DFT results

formula; case; functional; ⟨r(Fe–OH2)⟩ [Å]; mean number of hydrogen bonds accepted from the solute by outer-shell water molecules; mean H-bond count with outer waters (solute as acceptor)
[Fe(H₂O)₆]³⁺(aq); octahedral, S = 5/2; B3LYP-D4/C-PCM with 12 explicit outer waters; 2.041; 12; 1.3